Computed values

amorphous SiO2 with 4.1 OH per nm², carrying the product of O-H* + Mo(cht)(CO)3 → O-Mo(CO)3(cht·H)*, reaction Mo(CO)3(cht·H)* + H2 → MoH(CO)3* + cht·H2, 1.45 nm² supercell, gas pressure 10 Pa / transition-state theory on ωB97M-V//r2SCAN+rVV10 (remark: not checked against measurements; one patch of a glass that a learned potential made; the slab has a lower form) / Arrhenius activation energy at 250 °C, relative to the adsorbed state 1.38 eV / common logarithm of the forward reaction rate coefficient (per second, from the adsorbed state) at 250 °C -2.8 / log10 of the rate constant of the reverse reaction in s⁻¹ at 250 °C 4.6 / Ea for desorption of the gaseous product (Arrhenius, 250 °C) 0.99 eV / common logarithm of k_des in s⁻¹ for the volatile product at 250 °C 9.1 / log10 of the reaction probability at 250 °C -15.3
fcc Cu(111)/Ta-terminated rocksalt TaN(111)/fcc Cu(111) heterostructure with a TaN thickness of 15 atomic planes, stack listed bottom to top, 13:9:13 surface unit cells, maximum strain 1.5%, twist between close-packed rows of successive crystals 14° then 14°, leads twinned / LAK + Landauer transport (remark: the same calculation in r2SCAN missed its lab check on sharp joins of pure metals; an idealized interface) / RA product 4.08 fΩ m² / electron reflection coefficient R (mean) 82.0 % / area-normalized Landauer conductance 0.2011 ×10¹⁵ S/m²
single F-for-O substitution in an amorphous InGaZnO4 model obtained by cooling at 3 K ps⁻¹, first shell of the O site before the defect is introduced: Ga at 1.85 Å, Zn at 2.03, 2.07 and 2.09 Å / HSE06 (relaxed in HSE06) (remark: a learned potential made the glass; not checked against measurements; one site in one model) / (−/+) charge transition level below the CBM -0.80 eV
cubic aluminium antimonide, As dopant on a Sb site, charge q = 0, n_def = 1×10²⁰ cm⁻³ / PBEsol (partly with r2SCAN force constants) + T-matrix and Boltzmann transport (remark: the same calculation in r2SCAN missed its lab check) / mean phonon-defect scattering rate at 0.5 THz (mass perturbation only) 0.012 ns⁻¹ / mean phonon-defect scattering rate at 1 THz (mass perturbation only) 0.24 ns⁻¹ / mean phonon-defect scattering rate at 1.5 THz (mass perturbation only) 2.7 ns⁻¹ / mean phonon-defect scattering rate at 2 THz (mass perturbation only) 14 ns⁻¹ / mean phonon-defect scattering rate at 3 THz (mass perturbation only) 27 ns⁻¹
tungstia (WO3) in P21/c, No. 14, P dopant on a W site / DD-RSH-CAM (remark: this method missed its lab check) / (2+/3+) charge transition level above the VBM 1.55 eV / (2+/3+) charge transition level below the CBM 2.34 eV / (−/2+) charge transition level above the VBM 2.45 eV / (−/2+) charge transition level below the CBM 1.44 eV
clean Si(100)-p(2×2) with buckled dimers, Si atom (in C3H9Si; bonded to 3 C, and to Si of the surface) of the adsorbed product of the step SiMe3(NMe2) → SiMe3* + NMe2*, θ = 0.85 nm⁻² / PBEsol ΔSCF on r2SCAN+rVV10 geometries (remark: not checked against measurements; the product may have lower forms) / Si 2p3/2 binding energy shift with respect to Si bound to one N and 3 C in gaseous (dimethylamino)trimethylsilane -0.93 eV
amorphous In-Ga-Zn-O (In:Ga:Zn = 2:1:1), Zn atom (bonded to 4 O; to 5 O without the defect; 2.01 Å from the defect) at an O vacancy holding two H (charge +2; as one H on metal and a hydroxyl; the missing O was bonded to 1 In, 1 Ga and 2 Zn; nearest metals In at 1.8 Å, Zn at 2.0 Å, Zn at 2.2 Å, Ga at 2.4 Å and Zn at 3.6 Å) / r2SCAN (remark: not checked against measurements; a learned potential made the glass; without the cell's charged background, about 0.2 eV higher per unit of positive charge; with the core hole its sign may differ) / initial-state Zn 1s core-level shift (CLS) from the mean Zn binding energy in the defect-free film 0.14 eV / initial-state Zn 1s core-level shift (CLS) from the same atom's binding energy in the pristine structure 0.43 eV
free-standing (112) slab of tetragonal (P42/nmc) Hf0.5Zr0.5O2 with 8 cation layers, indexed using lattice parameters 3.6, 3.6 and 5.2 Å, alternating planes of hafnium and zirconium, uptake of 3 HCl per 37 Å² cell on each face / r2SCAN+rVV10 (remark: not checked against measurements; it may have no barrier to the lower form; rough, as the bare film leaves this phase; only metastable) / reaction energy per HCl taken up by the bare film (negative if exothermic) -1.525 eV
decomposition of surface-bound CH3CH2I to surface-bound C2H5 and iodine adatom on Ni(111) / r2SCAN+rVV10//rev-vdW-DF2 (remark: the same calculation in rev-vdW-DF2 missed its lab check; only an estimate, as no saddle converged) / transition-state energy relative to the adsorbed reactant 0.41 eV / ETS − E(gas-phase reactant) -0.78 eV
bare W(110), reaction MoO2Cl2 → MoOCl2* + O* at a full inhibitor layer of pyridine (bound by pyridine → C5H4N* + ½ H2; 4.7 per nm²), less one molecule per cell,, 1.48 nm² cell, gas at 10 Pa / transition-state theory on rev-vdW-DF2//r2SCAN+rVV10 (remark: not checked against measurements; from a constrained structure, not a true saddle; its electronic state is in doubt; the inhibitors move aside, over an unknown barrier; the rate leaves out the wait in a deeper state, so may be far too fast; the top may be a constrained point on the way into the layer; with estimated vibrations) / log10 of net reaction events per site per second at 250 °C, disregarding competing reactions 1.3 / log10 of net reaction events per site per second at 400 °C, disregarding competing reactions 3.8 / log10 of net reaction events per site per second at 550 °C, disregarding competing reactions 4.1
gas-phase dissociative electron attachment e⁻ + TaCl4(acac) → TaCl4⁻ + acac, acac: acetylacetonato / r2SCAN-D4//ωB97X-D3(BJ) (remark: not checked against measurements; a ground state's spin is unsure) / reaction threshold energy from thermochemistry at 0 K 2.70 eV
one Bi atom on free-standing graphene with a six-atom hole (one ring) whose 6 rim atoms each carry one H, at the transition state for passing through / r2SCAN+rVV10 / perpendicular distance from the mid-plane of the sheet 0.25 angstrom / QTAIM charge of Bi 0.70 e / Hirshfeld spin population of Bi, N↑ − N↓ 0.72 μB / net magnetic moment (spin) 1 μB / shortest Bi-C distance 2.25 angstrom / ΔE_def(sheet) 4.44 eV
aqueous conversion of [RuF2(OH)2(H2O)2] (octahedral, triplet) to [RuF2(OH)2(H2O)2] (octahedral, singlet) / r2SCAN-D4/SMD//B3LYP-D4 with no outer waters (remark: not checked against measurements) / standard Gibbs free energy change at 25 °C 53.9 kJ mol⁻¹
O-doped rock-salt (Fm3̄m) Ga0.75Sc0.25N with 6.25% O on the anion sublattice and 2.08% charge-compensating vacancies on the cation sublattice, cell and ions relaxed to zero stress, single Ga35Sc12N45O3 SQS cell / r2SCAN+rVV10 (remark: this method missed its lab check) / energy relative to the wurtzite-type (B4) structure 423.4 meV per formula unit
the gas-phase reaction Fe(dmamp)3 → Fe(dmamp)2 + dmamp, dmamp: 1-dimethylamino-2-methyl-2-propoxo / ωB97M(2)//PBE0-D3(BJ) (remark: not checked against measurements; a ground state's spin is unsure) / bond dissociation enthalpy (BDE) at 298 K 264.2 kJ mol⁻¹
dissociative ionization of gaseous TaO2H into Ta(O)H + O⁺ + 2 e⁻ by electron impact / CCSD(T)//ωB97X-D3(BJ) (remark: not checked against measurements; a ground state's spin is unsure) / reaction threshold energy from thermochemistry at 0 K 20.82 eV